Computed values

Compound & Space group & Case & Functional & Result \\
\hline
thortveitite-type In2Si2O7 & - & ε_biax = -1.5% in the (100) plane & LDA & maximum first-shell bond length around indium 2.209 angstrom; lattice strain Δd/d_0 of the (100) planes 1.395 % \\
orthorhombic InGa3As2Sb2 & Cmm2 & ε_biax = +2% in the (001) plane & PBE & maximum first-shell bond length around indium 2.807 angstrom; lattice strain Δd/d_0 of the (001) planes -1.907 % \\
In2GaAl3N6 & Cm & -0.75% biaxial strain in the (001) plane & PBE & maximum first-shell bond length around indium 2.189 angstrom; lattice strain Δd/d_0 of the (001) planes 0.558 % \\
monoclinic Na2In2S3 & C2/m & ε_biax = -0.8% in the (010) plane & PBE & maximum first-shell bond length around indium 2.757 angstrom; lattice strain Δd/d_0 of the (010) planes 0.448 % \\
orthorhombic In2B4N3P3 & Amm2 & at 8 GPa & PBE+D3(BJ) & maximum first-shell bond length around indium 2.221 angstrom; volumetric strain -15.27 % \\
orthorhombic Ca2In2O5 & Ima2 & ε_biax = +1% in the (001) plane & PBE & maximum first-shell bond length around indium 2.294 angstrom; lattice strain Δd/d_0 of the (001) planes -0.694 % \\
In8SeSTe6 & Cmm2 & at 1.5 GPa & PBE & maximum first-shell bond length around indium 3.557 angstrom; volumetric strain -6.628 % \\
triclinic AuIn2Sb2 & P-1 & ε_biax = -1.5% in the (001) plane & PBEsol & maximum first-shell bond length around indium 3.767 angstrom; lattice strain Δd/d_0 of the (001) planes 0.801 % \\
monoclinic ScInN2 & C2/m & ε_biax = +3% in the (001) plane & r2SCAN & maximum first-shell bond length around indium 2.414 angstrom; lattice strain Δd/d_0 of the (001) planes -2.281 % \\
In2PAs & Pmn21 & +0.5% uniaxial strain along [100] & PBE & maximum first-shell bond length around indium 2.669 angstrom; mean lateral strain ε_lat -0.141 % \\
Y2ScInN4 & C2/m & -1.2% uniaxial strain along [001] & PBEsol & maximum first-shell bond length around indium 2.367 angstrom; mean lateral strain ε_lat 0.304 % \\
InAlSe2 & Cm & -1% uniaxial strain along [100] & PBE+D3(BJ) & maximum first-shell bond length around indium 2.766 angstrom; mean lateral strain ε_lat 0.915 % \\
orthorhombic InAl5P2As4 & Pmm2 & - & PBEsol & maximum first-shell bond length around indium 2.588 angstrom \\
InGaO3 & Cm & -1.6% biaxial strain in the (010) plane & PBEsol & maximum first-shell bond length around indium 2.195 angstrom; lattice strain Δd/d_0 of the (010) planes 1.090 % \\
monoclinic In4AlAs5 & Cm & under uniaxial strain of +1.5% in the [010] direction & PBEsol & maximum first-shell bond length around indium 2.646 angstrom; mean lateral strain ε_lat -0.426 % \\
monoclinic InGa2Al2N5 & Cm & under uniaxial strain of +2.4% in the [001] direction & PBEsol & maximum first-shell bond length around indium 2.146 angstrom; mean lateral strain ε_lat -0.833 % \\
monoclinic Mg10TlIn & C2 & ε_biax = -1.2% in the (001) plane & r2SCAN & maximum first-shell bond length around indium 3.185 angstrom; lattice strain Δd/d_0 of the (001) planes 1.055 % \\
orthorhombic KInOSe & Pmm2 & under uniaxial strain of -2.4% in the [100] direction & PBEsol & maximum first-shell bond length around indium 2.112 angstrom; mean lateral strain ε_lat 0.531 % \\
orthorhombic In3Ga & Cmmm & ε_biax = -1.5% in the (100) plane & r2SCAN & maximum first-shell bond length around indium 3.263 angstrom; lattice strain Δd/d_0 of the (100) planes 1.333 % \\
orthorhombic ScInAlGaN4 & Imma & ε_biax = -1.6% in the (010) plane & PBEsol & maximum first-shell bond length around indium 2.292 angstrom; lattice strain Δd/d_0 of the (010) planes 0.940 % \\
orthorhombic In2GaPAs2 & Immm & - & PBEsol & maximum first-shell bond length around indium 2.866 angstrom \\
In4Ga2P5As & Pm & -1% biaxial strain in the (100) plane & PBE & maximum first-shell bond length around indium 2.658 angstrom; lattice strain Δd/d_0 of the (100) planes 0.973 % \\
monoclinic In3Ga3N4Sb2 & Cm & ε_biax = +1.5% in the (100) plane & PBEsol & maximum first-shell bond length around indium 2.229 angstrom; lattice strain Δd/d_0 of the (100) planes -1.185 % \\
monoclinic Sr2InSbN4 & C2/m & ε_biax = +1.5% in the (001) plane & PBE & maximum first-shell bond length around indium 2.438 angstrom; lattice strain Δd/d_0 of the (001) planes -1.063 % \\